Calculated properties

According to r2SCAN shifted to the HSE06 gap, NaSiON (Pca21) has a refractive index along the a axis at 589 nm of 1.73, a refractive index n along [010] at λ = 589 nm of 1.71 and an index of refraction for c-polarized light (589 nm) of 1.74. According to r2SCAN+rVV10 shifted to the HSE06 gap, FrLiCdTe$_{2}$ (I$\bar{4}$m2, tetragonal) has a refractive index perpendicular to the c axis at 589 nm of 2.63 and an index of refraction for c-polarized light (589 nm) of 2.60. At the r2SCAN shifted to the HSE06 gap+SOC level, Tl2CaP4O12 (I-4) shows a refractive index perpendicular to the c axis at 589 nm of 1.75 and an index of refraction for c-polarized light (589 nm) of 1.81. At the r2SCAN+U shifted to the HSE06 gap level, NaMnZr$_{2}$F$_{11}$ (C2/m, monoclinic) shows an index of refraction for c-polarized light (589 nm) of 1.47, a refractive index n along [010] at λ = 589 nm of 1.49 and a refractive index n at 589 nm for polarisation normal to (100) of 1.50. At the r2SCAN+rVV10 shifted to the HSE06 gap level, BaSnTe$_{2}$ (P2$_{1}$/c, monoclinic) shows a refractive index n along [010] at λ = 589 nm of 3.98, a refractive index n at 589 nm for polarisation normal to (100) of 4.02 and an index of refraction for c-polarized light (589 nm) of 5.86. At the r2SCAN+rVV10 shifted to the HSE06 gap level, CoAt$_{2}$ (I$\bar{4}$2d, tetragonal) shows a refractive index perpendicular to the c axis at 589 nm of 2.47 and an index of refraction for c-polarized light (589 nm) of 2.51. According to r2SCAN+rVV10 shifted to the HSE06 gap, C$_{18}$H$_{18}$N$_{4}$O$_{6}$ (P1, triclinic) has a RI at 589 nm (vibration direction 44° from a) of 1.66, an index of refraction at 589 nm along a principal axis tilted 29° from b of 1.87 and a refractive index at 589 nm at 29° to the c axis of 2.08. At the r2SCAN shifted to the HSE06 gap level, Mg2GeS4 (I-42m) shows a refractive index perpendicular to the c axis at 589 nm of 2.15 and an index of refraction for c-polarized light (589 nm) of 2.10. According to r2SCAN shifted to the HSE06 gap, LiBeN (P2$_{1}$/c, monoclinic) has a refractive index n at 589 nm for polarisation normal to (100) of 1.99, a refractive index n along [010] at λ = 589 nm of 2.03 and an index of refraction for c-polarized light (589 nm) of 2.08. At the r2SCAN shifted to the HSE06 gap level, Ac$_{2}$ZrP$_{2}$N$_{6}$ (R$\bar{3}$m, rhombohedral) shows a refractive index perpendicular to the c axis at 589 nm of 2.66 and an index of refraction for c-polarized light (589 nm) of 2.57. According to r2SCAN shifted to the HSE06 gap, AlNb$_{3}$(PO$_{4}$)$_{6}$ (R3, rhombohedral) has a refractive index perpendicular to the c axis at 589 nm of 1.82 and an index of refraction for c-polarized light (589 nm) of 1.80. According to r2SCAN shifted to the HSE06 gap+SOC, Cs$_{5}$Au$_{4}$I (P4/mmm, tetragonal) has a refractive index perpendicular to the c axis at 589 nm of 2.66 and an index of refraction for c-polarized light (589 nm) of 2.68.